Calculated properties

rhombohedral AlF3, interstitial Na (Na_i) / HSE / d_NN(Na–F) at q = +1 2.13 Å